TaNb$_4$Mo (space group Cmmm) (+2% uniaxial strain along [100]) was studied in HSE06, where its electronic DOS in a window of about ±0.2 eV centered on the Fermi energy equals 0.941 states/eV per atom, its E(ε) − E(0) equals 4.974 meV atom⁻¹ and its stress along the uniaxial loading direction (positive for tension) equals 4.470 GPa. Ru$_2$CoAl$_4$ (space group R$\bar{3}$m) (+2% uniaxial strain along [11-20]) was studied in LDA, where its electronic DOS in a window of about ±0.2 eV centered on the Fermi energy equals 0.504 states/eV per atom. La2CaNi2 (space group Cmmm) was studied in r²SCAN, where its electronic DOS in a window of about ±0.2 eV centered on the Fermi energy equals 0.853 states/eV per atom, its polarization-averaged intraband plasma energy equals 3.736 eV and its bulk resistivity × MFP, directional mean equals 15.05 10⁻¹⁶ Ω m². CeFe2Si2 (space group I4/mmm) was studied in HSE06, where its electronic DOS in a window of about ±0.2 eV centered on the Fermi energy equals 0.500 states/eV per atom. Within rev-vdW-DF2, Nb$_3$In (space group P4/mmm) (remark: doubtful) is found to have an electronic DOS in a window of about ±0.2 eV centered on the Fermi energy of 0.644 states/eV per atom and a mean Fermi velocity ⟨v$_F$⟩ of 2.984 10⁵ m/s. Within LAK, MnPd$_2$Pb (space group Fm$\bar{3}$m) is found to have an electronic DOS in a window of about ±0.2 eV centered on the Fermi energy of 0.418 states/eV per atom, a mean Fermi velocity ⟨v$_F$⟩ of 7.375 10⁵ m/s, a spin polarization ratio near the Fermi energy of -8.26 % and a maximum site-projected spin moment of 4.321 Bohr magnetons. Within r²SCAN, ZrV$_3$Ru$_4$ (space group P4/mmm) is found to have an electronic DOS in a window of about ±0.2 eV centered on the Fermi energy of 0.647 states/eV per atom, a spin polarization ratio near the Fermi energy of 43.46 % and a maximum site-projected spin moment of 1.758 Bohr magnetons. Within HSE06, YAu$_5$ (space group P4/mmm) is found to have an electronic DOS in a window of about ±0.2 eV centered on the Fermi energy of 0.282 states/eV per atom. Within LDA, ZrGe (space group Cmcm) is found to have an electronic DOS in a window of about ±0.2 eV centered on the Fermi energy of 0.319 states/eV per atom and a mean Fermi velocity ⟨v$_F$⟩ of 4.406 10⁵ m/s. rutile RuO$_2$ (+3% biaxial strain in the (110) plane, other dimensions held) was studied in HISS, where its electronic DOS in a window of about ±0.2 eV centered on the Fermi energy equals 0.105 states/eV per atom. Within r²SCAN, SrNiSi (space group P4/nmm) is found to have an electronic DOS in a window of about ±0.2 eV centered on the Fermi energy of 0.573 states/eV per atom. Within HSE06, Ba$_2$Rh$_2$Zn (space group R$\bar{3}$m) (-2.4% biaxial strain in the (0001) plane) is found to have an electronic DOS in a window of about ±0.2 eV centered on the Fermi energy of 0.462 states/eV per atom, an E(ε) − E(0) of 11.85 meV atom⁻¹ and a mean biaxial stress (tension positive) of -0.821 GPa.